First-principles data

Rh on Ba's site in tetragonal BaTiO3 [P4mm] was studied in DFT-r2SCAN (remark: the perfect host is probably unstable at 0 K; the spin is unsure), where its Rh local moment for q = 0 (PAW sphere) equals 0.82 μB.
Rh substituting for Cd in CdMg₃Te₄ [P4̄3m] (alloy with an ordered atomic arrangement) was studied in r2SCAN+rVV10 (remark: the spin is unsure), where its Rh local moment for q = 0 (PAW sphere) equals 1.77 μB and its Rh local moment for q = -1 (PAW sphere) equals 1.40 μB.